First-principles data

NiCu2Al2, (0001) film, about 10 Å thick (on the ordered crystal's own axes), with Mn for the outermost Al by LDA -> magnetic moment 1.4 μB/atom
YPdAs (P63mc) by SevenNet-0 (machine-learned potential) -> cell volume per atom 20 Å^3/atom
hexagonal terbium(III) oxide, (0001) surface, thickness t = 5.8 Å by rMS-RPBEl -> density of electronic states g(E) within roughly 0.2 eV on either side of the Fermi level 2.066 states/eV per atom, spin polarisation of the electronic states near the Fermi level -100 %, highest spin moment of any atom 5.810 μ_B
IrSnSe (P21/c), (100) surface, 11.8 Å film by optB86b-vdW -> valence band maximum below the vacuum level 4.4 eV
Ti2V5W5 (P3m1), neutral Ti vacancy defect (14-fold site), 36-site supercell by r2SCAN -> average outward displacement of the defect's nearest neighbors -0.045 Å, max. displacement of host atoms 0.109 Å
Sc3InO6 (R-3) by r2SCAN -> lattice constant a 5.426 Å, c-axis lattice parameter 15.05 Å
TiW3N4 (Imm2), neutral W vacancy (site 1 of 2), 32-atom cell by r2SCAN+SOC -> density of electronic states g(E) within roughly 0.4 eV on either side of the Fermi level 0.223 states/eV per atom
ordered Sn0.3Ge0.6Si0.1 (Cm), Al dopant on a Sn site (site 1 of 3), site fraction 1/9 by r2SCAN -> substitutional energy 0.1 eV
LaY3Ag4O4 (I4mm) by r2SCAN -> density of electronic states g(E) within roughly 0.4 eV on either side of the Fermi level 0.203 states/eV per atom, ΔH_mix relative to LaAgO (P4/nmm) and YAgO (P4/nmm) 6.02 meV/atom
In8N5As3 (P3m1), neutral In vacancy defect (site 4 of 8), 48-atom supercell, referenced to the pure elements by PBEsol -> E_form -0.9 eV
NpCo2Si2 (I4/mmm), Ge substituting for Si, 1 in 10 by vdW-DF2 (remark: not the ground state; doubtful: it includes the strain energy of another functional's geometry) -> substitutional energy 0.5 eV
Hf5AlPb2, (101) film, about 7 Å thick by HSE06 -> density of electronic states g(E) within roughly 0.2 eV on either side of the Fermi level 0.492 states/eV per atom
WSnS2Te2 (Cm), sheet, 2 layers by r2SCAN -> computed band gap 0.0 eV
Y3GaSi3 (Imm2), neutral Ga antisite on the Si site (3-fold site), 35-site supercell by LDA -> density of electronic states g(E) within roughly 0.4 eV on either side of the Fermi level 0.472 states/eV per atom
ZnCuSn2O6 (R3) by LDA (remark: doubtful: it includes the strain energy of another functional's geometry) -> formation energy -1.6 eV per atom
NiCu8Ga6 (R-3), (10-11) surface, thickness t = 11.0 Å by PET-OMat-S (machine-learned potential) -> surface energy σ 1.0 J m⁻²